With r2SCAN, we obtain for the (011̄2) surface of Rb₂SrCr₂O₈ (R3̄m) (top layer O, then Rb) an energy of occupied surface states above the valence band maximum of 0.65 eV and a tensile surface stress τ averaged over in-plane directions of 0.7 N/m.
With r2SCAN, we obtain for the (101) surface of chalcopyrite-type LiPN₂ (top layer half a layer of N, then Li) an energy of occupied surface states above the valence band maximum of 1.57 eV, an energy separation of unfilled surface states below the conduction-band bottom of 0.96 eV and a tensile surface stress τ averaged over in-plane directions of -1.0 N/m.